Relaxed structures from a DFT study of these cases:
- an O vacancy with added 2 H near the interface of amorphous La2O3 on amorphous SiO2
- an O vacancy near the interface of amorphous La2O3 on amorphous SiO2

They can include metastable forms and reference structures, such as a clean host or a free molecule. Learned potentials proposed many of the starting structures, and made any amorphous part.

A periodic cell (H2La36O123Si35, charge +2), relaxed in r2SCAN:
196
Lattice="11 0 0 0 11 0 0 0 26.0342" pbc="T T T"
O 4.514 5.804 0.013
Si 1.339 3.894 0.065
O 5.701 8.119 0.273
O 0.892 8.202 0.281
La 1.329 0.841 0.414
O 7.402 10.837 0.549
O 9.95 0.481 0.798
La 8.701 2.983 0.772
O 2.713 3.357 0.824
O 0.09 3.312 0.921
La 10.321 6.434 0.857
O 3.021 10.379 1.028
La 2.791 7.137 1.32
O 5.967 3.309 1.583
O 8.755 4.994 2.174
O 5.38 10.639 2.42
La 7.248 9.056 2.469
O 0.888 6.122 2.572
O 9.537 8.412 2.619
La 6.428 5.383 2.77
O 1.256 0.872 2.855
O 8.512 2.028 2.889
O 4.1 5.876 2.922
La 10.051 0.062 3.245
La 2.728 4.016 3.232
La 6.266 1.644 3.419
O 2.602 8.325 3.359
La 3.142 10.587 3.386
O 6.396 7.551 4.031
La 9.66 3.97 4.169
La 0.214 7.619 4.191
O 3.737 2.244 4.29
O 7.942 10.263 4.427
O 6.795 4.013 4.51
O 1.015 3.803 4.777
O 10.213 1.739 4.993
La 4 7.301 4.966
O 0.366 9.939 4.966
La 1.426 1.637 5.485
O 3.609 5.09 5.621
O 9.915 5.837 5.61
O 6.197 1.374 5.779
O 3.255 10.334 5.843
La 7.492 8.454 6.053
La 5.24 3.515 6.213
O 1.761 7.452 6.154
La 8.445 0.986 6.297
La 1.496 5.157 6.766
O 5.344 8.108 6.91
La 1.381 9.605 6.976
O 1.626 2.72 7.546
La 4.973 10.621 7.488
O 8.707 3.029 7.582
O 7.434 10.312 7.585
O 10.528 0.265 7.791
La 8.825 5.571 7.79
O 8.856 7.887 7.896
O 6.28 4.956 8.024
O 5.07 2.011 8.308
O 10.93 5.041 8.598
O 2.793 10.795 8.626
O 2.884 5.521 8.794
La 10.605 2.544 8.935
La 4.878 6.688 8.909
La 9.267 9.854 9.137
La 7.024 2.941 9.268
La 3.061 2.22 9.361
O 4.966 9.155 9.789
O 8.899 1.339 10.12
O 8.425 4.644 10.145
La 1.25 5.709 10.409
O 0.208 8.902 10.568
La 2.629 9.677 10.641
O 1.212 3.353 10.66
O 6.031 6.642 11.218
O 3.079 7.242 11.192
O 2.665 0.91 11.272
O 8.384 9.754 11.416
O 4.13 3.677 11.471
O 6.533 2.329 11.57
La 6.222 8.908 11.592
La 7.996 5.31 12.152
La 8.503 1.104 12.272
Si 5.36 3.084 12.385
La 10.159 8.693 12.594
La 2.06 2.548 12.662
La 4.187 5.981 12.659
O 10.516 6.218 12.663
H 1.093 10.769 12.822
O 1.849 5.039 13.039
O 0.199 1.153 13.097
O 5.958 4.386 13.143
O 1.521 9.889 13.09
O 8.916 3.29 13.229
O 7.996 7.639 13.338
O 4.622 2.001 13.377
Si 4.841 0.33 13.56
Si 0.511 5.581 13.775
O 5.59 7.819 14.139
O 9.548 10.541 14.104
O 3.438 0.156 14.511
O 6.207 0.323 14.588
Si 10.638 0.633 14.55
Si 2.159 10.202 14.612
Si 9.502 3.418 14.719
O 10.813 4.403 14.662
Si 7.195 7.783 14.713
H 4.944 8.202 14.749
O 0.946 6.782 14.839
O 2.647 8.742 15.128
O 9.997 1.96 15.278
O 3.541 6.244 15.332
O 0.924 10.954 15.363
O 7.394 9.138 15.539
O 8.331 4.05 15.668
O 7.457 6.53 15.678
Si 2.249 7.256 15.658
Si 6.745 10.578 15.924
O 5.693 4.706 16.153
Si 7.286 5.075 16.367
Si 4.266 5.336 16.556
O 7.849 0.433 16.727
O 3.141 4.238 16.918
O 5.459 10.293 16.868
O 2.114 7.328 17.26
O 0.97 2.873 17.716
O 4.496 6.395 17.757
O 7.642 5.16 17.948
Si 8.295 1.169 18.093
O 9.903 1.339 18.163
O 7.58 2.614 18.215
Si 2.389 3.502 18.161
Si 3.357 7.415 18.333
O 3.932 8.899 18.418
Si 5.197 9.892 18.412
O 3.402 2.346 18.636
Si 10.775 2.56 18.779
O 9.785 3.843 18.937
Si 8.165 3.961 18.914
O 6.54 9.17 19.003
O 4.826 0.208 19.271
O 1.979 4.551 19.33
O 7.837 0.368 19.404
Si 3.758 1.286 19.804
O 2.892 6.936 19.772
Si 7.598 9.903 20.005
O 0.414 2.195 20.227
O 9.049 9.209 20.216
O 2.426 0.507 20.287
O 7.618 4.115 20.422
Si 2.525 5.536 20.488
O 4.394 2.157 21.018
O 3.856 4.818 21.046
Si 1.101 1.002 21.096
O 0.362 8.238 21.157
O 0.009 10.827 21.18
Si 10.257 9.409 21.306
O 6.798 10.053 21.392
O 1.496 5.944 21.677
Si 4.385 3.537 21.859
Si 7.437 3.855 22.001
Si 1.353 7.491 22.204
O 2.89 8.077 22.219
O 5.86 3.869 22.391
O 1.633 1.536 22.529
O 8.014 2.409 22.485
O 9.543 9.35 22.744
O 8.113 5.054 22.828
Si 6.306 10.076 22.896
O 4.752 9.689 23.14
O 3.467 3.362 23.188
O 6.39 0.557 23.543
Si 3.876 8.348 23.453
O 0.816 7.761 23.703
Si 2.445 2.199 23.764
O 4.926 7.183 23.825
O 7.175 9.037 23.778
Si 7.558 1.665 23.864
Si 8.757 8.7 23.968
O 8.984 7.126 24.128
Si 8.29 5.664 24.311
O 8.808 0.868 24.538
O 1.337 2.968 24.692
O 0.966 10.34 24.689
O 3.376 1.346 24.78
O 3.019 8.629 24.815
O 6.974 2.69 24.942
Si 1.315 8.818 24.894
O 6.851 5.921 25.06
O 9.207 4.846 25.309
Si 5.52 6.838 25.324
O 9.212 9.339 25.379
La 4.847 3.533 25.662
O 1.356 5.473 25.916
Si 8.838 10.859 25.854
La 4.918 10.474 26.03

A periodic cell (H2La36O123Si35, charge +2), relaxed in r2SCAN:
196
Lattice="11 0 0 0 11 0 0 0 26.0342" pbc="T T T"
O 4.459 5.817 0.005
La 4.88 10.474 0.006
Si 1.282 3.89 0.139
O 5.71 8.114 0.272
O 0.868 8.201 0.318
La 1.3 0.825 0.453
O 7.362 10.868 0.561
La 8.637 2.977 0.745
O 9.916 0.474 0.812
La 10.239 6.466 0.822
O 2.673 3.383 0.878
O 0.038 3.31 1.011
O 3.004 10.396 1.063
La 2.719 7.039 1.359
O 5.868 3.28 1.632
O 8.699 5.04 2.102
La 7.208 9.052 2.435
O 5.365 10.603 2.449
O 0.693 6.052 2.621
O 9.511 8.503 2.706
La 6.437 5.348 2.827
O 1.244 0.844 2.896
O 8.542 2.083 2.869
O 4.101 5.885 2.931
La 10.018 0.061 3.268
La 2.964 3.867 3.291
O 2.528 8.27 3.383
La 3.142 10.559 3.415
La 6.309 1.589 3.507
La 10.012 3.983 3.891
O 6.398 7.552 4.035
La 0.215 7.634 4.221
O 3.804 2.036 4.317
O 7.873 10.383 4.386
O 6.593 3.937 4.53
O 1.205 3.682 4.747
O 10.22 1.795 5.007
La 4.005 7.284 4.982
O 0.37 9.974 5.064
La 1.398 1.533 5.55
O 3.653 5.045 5.602
O 10.076 5.659 5.552
O 6.212 1.362 5.921
O 3.303 10.218 5.902
La 7.483 8.508 6.005
O 1.784 7.41 6.178
La 8.477 1.049 6.35
La 5.235 3.48 6.323
La 1.528 5.091 6.732
O 5.386 8.085 6.926
La 1.446 9.539 7.035
O 1.672 2.686 7.594
O 7.509 10.287 7.604
La 5.018 10.591 7.566
O 8.699 3.019 7.707
La 8.888 5.525 7.693
O 8.985 7.861 7.696
O 10.575 0.322 7.827
O 6.337 4.918 8.046
O 5.097 1.99 8.484
O 10.951 4.987 8.573
O 2.925 5.44 8.748
O 2.853 10.798 8.702
La 10.611 2.55 9.017
La 4.906 6.658 8.952
La 9.364 9.761 9.037
La 3.045 2.191 9.394
La 7.047 3.016 9.37
O 5.014 9.101 9.793
O 8.854 1.363 10.15
O 8.47 4.719 10.192
La 1.306 5.751 10.357
O 0.401 8.682 10.351
La 2.678 9.476 10.658
O 1.251 3.392 10.751
O 3.179 7.157 11.061
O 6.127 6.618 11.159
O 8.573 9.685 11.308
O 2.331 0.823 11.378
O 4.146 3.54 11.44
La 6.369 8.875 11.579
H 1.425 0.617 11.675
O 6.707 2.603 11.918
La 8.018 5.481 12.158
La 8.599 0.868 12.259
Si 5.266 3.194 12.544
La 10.389 8.646 12.548
H 7.436 2.966 12.577
O 10.594 6.216 12.625
La 1.992 2.752 12.797
La 4.25 6.248 12.838
O 0.04 1.389 12.866
O 1.638 9.497 12.972
O 1.93 5.127 13.098
O 8.698 3.266 13.213
O 5.792 4.526 13.267
O 8.19 7.712 13.316
Si 5.009 0.345 13.456
O 4.598 2.02 13.463
Si 0.534 5.596 13.787
O 5.695 7.865 13.835
O 9.762 10.495 13.984
O 3.654 10.813 14.24
Si 10.763 0.702 14.337
Si 2.232 10.074 14.357
O 10.799 4.296 14.462
O 6.302 0.337 14.551
Si 7.148 7.812 14.572
Si 9.436 3.378 14.656
O 0.899 6.709 14.944
O 1.184 0.205 14.974
O 9.986 1.92 15.154
O 2.453 8.794 15.336
O 3.511 6.288 15.398
O 7.414 6.511 15.523
O 7.385 9.12 15.496
O 8.352 4.065 15.655
Si 2.194 7.272 15.758
Si 6.756 10.551 15.907
O 5.677 4.715 16.167
Si 7.273 5.111 16.314
Si 4.257 5.355 16.586
O 7.87 0.406 16.716
O 3.136 4.235 16.925
O 5.463 10.35 16.861
O 2.082 7.247 17.366
O 0.946 2.912 17.731
O 4.494 6.365 17.824
O 7.646 5.191 17.898
Si 8.283 1.179 18.069
O 9.891 1.364 18.157
O 7.568 2.631 18.164
Si 2.367 3.539 18.179
Si 3.363 7.405 18.38
O 3.928 8.896 18.392
Si 5.171 9.914 18.387
O 3.357 2.381 18.694
Si 10.748 2.587 18.788
O 9.752 3.864 18.945
Si 8.133 3.982 18.876
O 6.515 9.206 19
O 4.768 0.214 19.265
O 1.952 4.617 19.323
O 7.815 0.406 19.4
Si 3.713 1.288 19.829
O 2.941 6.966 19.85
Si 7.562 9.943 20.003
O 0.384 2.223 20.24
O 9.008 9.245 20.24
O 2.379 0.516 20.322
O 7.562 4.114 20.386
Si 2.502 5.561 20.513
Si 1.058 1.03 21.122
O 4.354 2.13 21.065
O 3.795 4.788 21.082
O 0.322 8.269 21.188
O 10.959 10.862 21.217
Si 10.215 9.439 21.328
O 6.753 10.095 21.39
O 1.461 5.971 21.693
Si 4.341 3.518 21.891
Si 7.395 3.865 21.971
Si 1.312 7.514 22.228
O 2.84 8.116 22.251
O 5.824 3.866 22.39
O 7.982 2.428 22.483
O 1.578 1.569 22.563
O 8.069 5.071 22.796
O 9.508 9.363 22.772
Si 6.262 10.101 22.893
O 3.438 3.357 23.237
O 4.71 9.715 23.161
Si 3.841 8.369 23.473
O 6.353 0.577 23.55
O 0.782 7.761 23.738
Si 2.393 2.209 23.808
O 4.896 7.204 23.829
O 7.129 9.056 23.773
Si 7.519 1.685 23.859
Si 8.704 8.708 23.978
O 8.921 7.132 24.147
Si 8.24 5.655 24.29
O 8.767 0.892 24.554
O 0.933 10.336 24.728
O 3.322 1.347 24.823
O 1.289 2.967 24.761
O 2.995 8.635 24.848
O 6.927 2.707 24.94
Si 1.291 8.815 24.927
O 6.797 5.89 25.046
O 9.174 4.835 25.275
Si 5.487 6.837 25.324
O 9.15 9.341 25.399
La 4.808 3.538 25.683
Si 8.798 10.871 25.863
O 1.277 5.467 25.964

A periodic cell (H2La36O123Si35, charge +2), relaxed in r2SCAN:
196
Lattice="11 0 0 0 11 0 0 0 26.0342" pbc="T T T"
Si 1.327 3.87 0.027
La 4.931 10.411 0.042
O 5.71 8.063 0.263
La 1.336 0.858 0.419
O 0.935 8.161 0.353
O 7.421 10.765 0.546
La 8.706 2.918 0.686
O 9.979 0.394 0.775
O 2.708 3.353 0.782
La 10.311 6.393 0.784
O 0.091 3.297 0.907
O 3.052 10.497 1.091
La 2.811 6.904 1.308
O 6.04 3.162 1.525
O 8.764 4.947 2.081
La 7.254 8.918 2.421
O 0.871 6.005 2.507
O 9.532 8.351 2.547
O 5.411 10.49 2.452
La 6.481 5.215 2.72
O 8.625 1.983 2.785
O 1.313 0.932 2.865
O 4.121 5.635 2.898
La 10.084 10.986 3.229
La 2.79 3.666 3.262
O 2.77 8.223 3.288
La 6.38 1.459 3.425
La 3.102 10.574 3.409
La 9.781 3.843 4.015
O 6.455 7.406 4.023
O 4.037 1.98 4.077
La 0.253 7.548 4.069
O 7.948 10.246 4.375
O 6.975 3.883 4.478
O 1.072 3.569 4.802
La 4.066 7.073 4.849
O 0.541 9.838 4.801
O 10.148 1.605 4.995
O 10.075 5.693 5.517
O 3.642 4.854 5.589
La 1.266 1.403 5.801
O 6.253 1.248 5.884
O 1.846 7.255 5.892
La 7.452 8.524 6.022
La 5.415 3.493 6.177
La 8.53 0.992 6.435
O 2.981 10.706 6.434
La 1.454 5.061 6.629
O 5.277 8.253 6.829
La 1.312 9.216 7.02
La 5.083 10.784 7.543
O 8.809 3.053 7.594
La 8.851 5.585 7.587
O 10.658 0.047 7.676
O 1.501 2.776 7.702
O 9.017 7.933 7.699
O 7.445 10.293 7.678
O 6.432 4.883 7.907
O 5.074 2.085 8.311
O 10.945 5.265 8.518
O 2.983 5.38 8.838
La 4.573 7.093 8.892
O 2.41 8.263 8.858
La 10.622 2.855 9.198
La 7.073 3.012 9.235
La 9.331 9.812 9.153
La 3.195 3.027 9.31
O 4.903 9.431 9.852
O 8.948 1.317 10.036
O 8.655 4.528 10.151
La 1.234 6.263 10.214
O 2.496 1.168 10.712
O 1.22 3.797 10.696
O 0.145 8.806 10.665
La 2.562 9.717 10.709
O 6.205 6.709 11.054
O 3.243 7.367 11.404
O 6.471 2.234 11.533
O 4.189 3.801 11.541
O 8.399 9.785 11.465
La 6.216 8.914 11.642
La 8.077 5.582 11.953
La 8.506 1.05 12.167
La 1.979 2.596 12.445
Si 5.385 3.084 12.37
O 10.736 6.317 12.517
La 4.232 6.057 12.835
La 10.29 8.783 12.752
O 10.852 1.727 12.97
O 1.727 9.924 13.044
O 6.163 4.294 13.137
O 1.941 4.982 13.313
O 4.565 2.017 13.362
O 8.49 3.378 13.433
O 8.225 7.617 13.418
Si 4.986 0.4 13.51
H 7.498 3.617 13.542
Si 0.551 5.653 13.758
O 5.689 7.749 13.864
O 9.685 10.746 14.07
Si 10.647 0.981 14.408
O 10.559 4.608 14.544
Si 2.091 10.304 14.534
O 6.277 0.479 14.59
Si 7.127 7.791 14.606
O 3.658 10.995 14.745
Si 9.358 3.581 14.844
O 0.873 6.882 14.852
O 1.09 0.485 15.061
O 9.932 2.149 15.337
O 3.453 6.481 15.396
O 7.354 9.203 15.389
O 2.26 8.998 15.464
H 4.09 10.773 15.618
O 8.217 4.173 15.815
O 7.37 6.662 15.753
Si 2.107 7.411 15.756
Si 6.76 10.601 15.883
O 5.567 4.851 16.119
Si 7.146 5.23 16.436
Si 4.154 5.497 16.563
O 5.367 10.368 16.748
O 7.82 0.388 16.796
O 3.028 4.383 16.89
O 2.008 7.337 17.371
O 0.874 3.027 17.74
O 4.429 6.464 17.826
O 7.452 5.217 18.03
Si 8.256 1.198 18.126
Si 2.32 3.625 18.142
O 9.859 1.409 18.178
O 7.505 2.63 18.179
Si 5.14 9.972 18.332
Si 3.29 7.488 18.385
O 3.877 8.981 18.381
O 3.332 2.432 18.54
Si 10.695 2.655 18.799
Si 8.035 3.982 18.915
O 6.518 9.289 18.873
O 9.661 3.906 18.955
O 4.776 0.311 19.152
O 1.993 4.637 19.366
O 7.824 0.431 19.472
Si 3.7 1.379 19.711
O 2.887 7.037 19.852
Si 7.553 9.93 19.973
O 2.374 0.589 20.192
O 0.352 2.271 20.236
O 9 9.219 20.188
O 7.471 4.052 20.417
Si 2.533 5.612 20.535
O 4.339 2.237 20.928
Si 1.057 1.04 21.043
O 3.873 4.903 21.091
O 10.98 10.846 21.078
O 0.324 8.254 21.193
Si 10.223 9.437 21.268
O 6.693 9.964 21.335
O 1.48 5.976 21.717
Si 4.346 3.567 21.85
Si 7.383 3.794 22
Si 1.313 7.518 22.252
O 2.845 8.113 22.274
O 5.818 3.801 22.448
O 1.599 1.496 22.498
O 8.008 2.356 22.451
O 9.518 9.426 22.714
O 8.095 5.004 22.77
Si 6.29 10.007 22.871
O 3.392 3.359 23.143
O 4.743 9.655 23.189
O 6.419 0.488 23.501
Si 3.857 8.323 23.496
Si 2.411 2.171 23.73
O 7.176 8.956 23.718
Si 7.573 1.598 23.828
O 4.893 7.134 23.828
O 0.791 7.769 23.76
Si 8.769 8.666 23.902
O 9.043 7.092 23.972
Si 8.331 5.647 24.228
O 8.817 0.815 24.534
O 3.369 1.338 24.735
O 1.297 2.917 24.672
O 0.983 10.313 24.747
O 6.981 2.631 24.891
O 3.03 8.596 24.881
O 6.925 5.96 25.006
Si 1.327 8.793 24.966
O 9.242 4.818 25.222
Si 5.554 6.788 25.299
O 9.204 9.263 25.34
La 4.856 3.422 25.634
O 1.344 5.441 25.827
Si 8.855 10.785 25.841
O 4.607 5.704 26.029

A periodic cell (H2La36O123Si35, charge +4), relaxed in r2SCAN:
196
Lattice="11 0 0 0 11 0 0 0 26.0342" pbc="T T T"
O 4.759 5.785 0.198
O 5.818 8.146 0.282
La 1.361 0.834 0.435
O 0.915 8.133 0.357
La 8.756 2.988 0.602
O 7.427 10.937 0.61
La 10.484 6.212 0.684
O 9.997 0.492 0.774
O 2.802 3.274 0.765
O 0.162 3.493 0.875
O 3 10.391 1.082
O 6.119 3.27 1.416
La 2.87 7.084 1.353
O 8.768 5.06 2.037
La 7.186 9.069 2.423
O 5.363 10.633 2.376
O 0.963 6.077 2.527
La 6.43 5.359 2.605
O 8.633 2.11 2.714
O 9.447 8.712 2.905
O 1.367 1.061 2.954
O 4.11 5.714 2.973
La 6.391 1.632 3.104
La 10.006 0.101 3.25
La 2.669 3.834 3.18
O 2.697 8.316 3.357
La 3.157 10.626 3.457
O 6.387 7.516 3.981
O 4.189 2.275 4.128
La 9.643 3.963 4.058
La 0.261 7.68 4.076
O 6.964 3.901 4.404
O 7.691 10.599 4.442
O 0.995 3.677 4.751
O 0.455 10.018 4.857
O 10.027 1.753 5.02
La 4.021 7.201 4.95
La 1.194 1.521 5.601
O 3.508 5.036 5.646
O 10.06 5.777 5.597
La 5.228 3.54 5.918
O 1.771 7.428 6.027
La 7.467 8.546 6
O 3.185 10.547 5.993
La 8.299 1.077 6.386
La 1.36 5.182 6.624
O 5.392 7.998 6.943
La 1.353 9.499 6.974
O 6.024 1.689 7.079
O 1.688 2.794 7.562
O 8.741 3.14 7.561
O 7.459 10.253 7.62
O 10.539 0.354 7.668
La 8.91 5.584 7.738
O 8.991 7.93 7.705
La 4.858 10.509 7.807
O 5.388 4.396 8.335
O 10.889 5.093 8.619
O 2.721 5.568 8.839
O 2.638 10.1 8.764
La 10.667 2.563 8.899
La 4.782 6.725 9.029
La 9.313 9.831 9.041
La 3.318 3.31 9.147
La 6.936 2.789 9.159
O 4.755 1.307 9.616
O 5.027 9.06 9.834
O 8.932 1.341 9.979
O 8.204 4.696 9.956
La 1.059 6.073 10.435
H 4.938 0.989 10.51
O 1.357 3.267 10.62
O 0.344 8.443 10.565
La 2.717 9.449 10.843
O 6.022 6.616 11.145
O 3.111 7.191 11.11
O 8.546 9.776 11.317
O 4.079 3.736 11.535
O 6.51 2.374 11.62
La 6.38 8.867 11.634
La 7.963 5.348 12.028
La 8.593 1.181 12.142
Si 5.359 3.187 12.389
O 4.914 10.634 12.487
O 10.527 6.25 12.632
La 10.244 8.75 12.65
La 1.944 2.839 12.686
La 4.248 6.127 12.817
O 1.538 9.788 13.038
O 0.134 1.511 13.05
O 1.832 5.137 13.085
O 8.874 3.385 13.151
O 5.953 4.462 13.164
O 8.117 7.613 13.291
O 4.558 2.15 13.448
Si 4.633 0.552 13.727
Si 0.472 5.674 13.814
O 5.613 7.762 13.845
O 9.518 10.736 13.916
Si 10.6 0.812 14.437
O 3.29 0.233 14.529
Si 7.074 7.762 14.528
Si 1.997 10.21 14.518
O 10.777 4.453 14.636
Si 9.425 3.512 14.66
O 6.039 0.586 14.828
O 0.889 6.872 14.867
O 0.82 0.078 15.247
H 6.145 1.497 15.159
O 9.862 2.049 15.248
O 7.301 9.251 15.194
O 2.49 8.888 15.317
O 3.459 6.339 15.38
O 8.227 4.165 15.557
O 7.36 6.667 15.687
Si 2.18 7.364 15.733
Si 6.722 10.453 16.032
O 5.619 4.791 16.119
Si 7.213 5.185 16.32
Si 4.194 5.41 16.574
O 7.806 0.349 16.768
O 3.093 4.272 16.901
O 5.413 10.133 16.875
O 2.041 7.336 17.339
O 0.957 2.866 17.701
O 4.428 6.402 17.825
O 7.603 5.155 17.895
Si 8.296 1.139 18.117
O 9.898 1.311 18.139
O 7.563 2.579 18.14
Si 2.369 3.513 18.148
Si 3.28 7.409 18.41
Si 5.161 9.833 18.464
O 3.414 2.364 18.585
O 3.882 8.883 18.552
Si 10.759 2.547 18.755
Si 8.129 3.944 18.843
O 9.748 3.818 18.889
O 6.547 9.157 19
O 4.843 0.225 19.209
O 7.85 0.349 19.435
O 1.954 4.521 19.352
Si 3.762 1.295 19.746
O 2.811 6.918 19.842
Si 7.592 9.877 20.028
O 2.43 0.512 20.216
O 0.389 2.179 20.207
O 7.561 4.066 20.347
O 9.03 9.172 20.27
Si 2.473 5.5 20.53
Si 1.105 0.977 21.041
O 4.404 2.145 20.972
O 3.82 4.798 21.078
O 0.032 10.787 21.12
O 0.341 8.194 21.244
Si 10.261 9.393 21.332
O 6.737 10.02 21.384
O 1.46 5.887 21.744
Si 4.387 3.507 21.835
Si 7.429 3.832 21.933
Si 1.334 7.435 22.275
O 2.88 8.006 22.301
O 8.014 2.383 22.419
O 5.86 3.849 22.375
O 1.649 1.472 22.489
O 8.114 5.061 22.718
O 9.57 9.429 22.789
Si 6.299 10.02 22.902
O 3.502 3.276 23.185
O 4.757 9.62 23.211
O 6.41 0.505 23.541
Si 3.873 8.281 23.522
Si 2.469 2.104 23.726
O 7.187 8.969 23.748
Si 7.569 1.637 23.798
O 0.82 7.715 23.788
O 4.904 7.105 23.922
Si 8.779 8.705 23.968
O 9.062 7.13 24.062
Si 8.356 5.668 24.188
O 8.814 0.879 24.537
O 3.386 1.241 24.749
O 1.371 2.886 24.669
O 6.988 2.699 24.844
O 0.969 10.292 24.775
O 3.034 8.595 24.896
O 6.956 5.934 25.009
Si 1.325 8.772 24.969
O 9.301 4.795 25.12
Si 5.641 6.838 25.368
O 9.153 9.335 25.413
La 4.91 3.559 25.516
O 1.599 5.438 25.795
Si 8.845 10.878 25.864
Si 1.47 3.866 26.02
La 4.855 10.474 25.996

A periodic cell (H2La36O123Si35, charge +2), relaxed in r2SCAN:
196
Lattice="11 0 0 0 11 0 0 0 26.0342" pbc="T T T"
Si 1.483 3.865 0.019
O 4.769 5.772 0.164
O 0.937 8.124 0.344
O 5.81 8.141 0.287
La 1.383 0.837 0.478
La 8.762 2.981 0.646
O 7.457 10.878 0.587
La 10.486 6.219 0.725
O 10.02 0.476 0.797
O 2.809 3.283 0.814
O 0.168 3.47 0.884
O 3.032 10.397 1.091
La 2.889 7.077 1.368
O 6.146 3.25 1.454
O 8.79 5.037 2.067
O 5.39 10.656 2.391
O 0.981 6.063 2.535
La 7.202 9.059 2.465
O 8.631 2.088 2.74
La 6.452 5.355 2.652
O 9.463 8.644 2.834
O 1.35 0.986 2.966
O 4.125 5.718 2.954
La 6.398 1.628 3.2
La 10.012 0.065 3.279
La 2.681 3.845 3.264
O 2.718 8.311 3.368
La 3.169 10.623 3.486
O 6.39 7.49 3.991
O 4.2 2.27 4.138
La 9.638 3.922 4.126
La 0.226 7.624 4.111
O 6.972 3.925 4.435
O 7.707 10.546 4.434
O 0.979 3.63 4.8
O 0.34 9.931 4.902
O 10.023 1.704 5.038
La 4 7.171 4.97
O 3.457 4.982 5.569
O 10.067 5.776 5.586
La 1.184 1.483 5.712
La 5.235 3.543 5.985
O 1.765 7.386 6.028
O 3.05 10.612 5.966
La 7.452 8.52 6.056
La 8.329 1.027 6.452
La 1.351 5.143 6.684
O 6.079 1.653 6.941
O 5.347 7.989 6.932
La 1.243 9.427 7.011
O 1.644 2.771 7.635
O 8.76 3.124 7.574
O 7.406 10.209 7.64
O 10.507 0.326 7.745
O 9 7.929 7.711
La 8.891 5.58 7.786
La 4.82 10.468 7.803
O 5.339 4.356 8.333
O 10.859 5.087 8.634
O 2.626 9.985 8.677
O 2.678 5.536 8.845
La 10.613 2.555 9.022
La 4.7 6.748 9.123
La 6.927 2.778 9.181
La 9.241 9.807 9.159
La 3.268 3.281 9.269
O 4.826 1.338 9.412
O 8.181 4.744 9.938
O 4.992 9.061 9.86
O 8.854 1.337 10.071
H 4.431 1.018 10.247
La 1.02 5.976 10.512
O 0.152 8.502 10.496
O 1.263 3.397 10.644
La 2.455 9.47 10.821
O 3.019 7.181 11.108
O 5.927 6.611 11.187
O 8.365 9.766 11.375
O 3.129 0.826 11.581
O 6.572 2.651 11.567
O 4.049 3.789 11.588
La 6.226 8.888 11.742
La 7.849 5.272 12.066
La 8.411 1.146 12.296
Si 5.326 3.2 12.439
La 1.942 2.655 12.683
O 10.536 6.218 12.692
La 10.096 8.683 12.69
Si 4.223 0.406 12.793
La 4.165 6.118 12.86
O 0.023 1.425 12.995
O 1.841 5.08 13.119
O 1.331 9.502 13.064
O 8.868 3.368 13.188
O 4.701 1.976 13.346
O 5.856 4.477 13.279
O 8.029 7.527 13.304
Si 0.498 5.621 13.859
O 5.571 7.77 13.93
O 9.482 10.655 13.97
O 3.18 0.151 14.096
Si 10.581 0.743 14.419
Si 1.963 10.129 14.407
Si 7.045 7.734 14.594
O 6.78 0.603 14.652
H 6.012 1.194 14.672
Si 9.443 3.463 14.689
O 10.786 4.41 14.684
O 0.922 6.802 14.939
O 0.837 0.038 15.19
O 9.893 1.995 15.256
O 2.518 8.876 15.296
O 7.405 9.139 15.33
O 3.503 6.335 15.394
O 8.267 4.106 15.614
O 7.344 6.583 15.699
Si 2.219 7.362 15.742
Si 6.984 10.568 15.922
O 5.639 4.704 16.157
Si 7.226 5.111 16.339
Si 4.241 5.391 16.564
O 5.6 10.441 16.773
O 8.12 0.15 16.915
O 3.109 4.284 16.888
O 2.131 7.355 17.358
O 0.988 2.939 17.776
O 4.514 6.383 17.809
O 7.615 5.105 17.922
O 7.683 2.523 18.134
Si 8.434 1.086 18.185
Si 2.414 3.575 18.165
O 10.029 1.307 18.306
O 4.049 8.94 18.323
Si 5.285 9.969 18.292
Si 3.425 7.468 18.355
O 3.441 2.423 18.627
Si 10.827 2.599 18.857
Si 8.162 3.902 18.859
O 6.632 9.256 18.897
O 9.783 3.84 18.985
O 4.878 0.263 19.18
O 2.059 4.649 19.333
O 7.922 0.414 19.564
Si 3.808 1.32 19.744
O 3.021 7.028 19.839
Si 7.628 9.899 20.008
O 2.479 0.532 20.231
O 9.075 9.19 20.249
O 0.504 2.277 20.306
O 7.556 4.021 20.358
Si 2.616 5.608 20.503
O 4.441 2.161 20.988
Si 1.171 1.007 21.075
O 3.912 4.839 21.09
O 0.058 10.847 21.118
O 0.406 8.264 21.214
Si 10.3 9.44 21.306
O 6.741 9.904 21.36
O 1.572 5.984 21.696
Si 4.43 3.524 21.848
Si 7.465 3.832 21.949
Si 1.401 7.514 22.248
O 2.933 8.111 22.297
O 5.903 3.828 22.416
O 1.721 1.431 22.543
O 8.097 2.415 22.461
O 8.139 5.08 22.715
O 9.611 9.443 22.767
Si 6.357 10.007 22.89
O 3.521 3.305 23.186
O 4.816 9.654 23.263
O 6.496 0.508 23.471
Si 3.916 8.321 23.537
Si 7.626 1.638 23.811
Si 2.523 2.119 23.758
O 0.868 7.756 23.76
O 7.245 8.972 23.756
O 4.932 7.123 23.908
O 9.12 7.13 24.036
Si 8.838 8.707 23.952
Si 8.388 5.682 24.19
O 8.864 0.877 24.556
O 1.414 2.886 24.695
O 3.466 1.289 24.786
O 1.017 10.31 24.792
O 7.005 2.66 24.874
O 3.069 8.604 24.909
O 6.994 5.976 25.005
Si 1.361 8.784 24.973
O 9.308 4.801 25.138
Si 5.655 6.839 25.361
O 9.232 9.33 25.392
La 4.926 3.523 25.574
O 1.593 5.436 25.814
Si 8.888 10.857 25.87
La 4.901 10.48 26.03
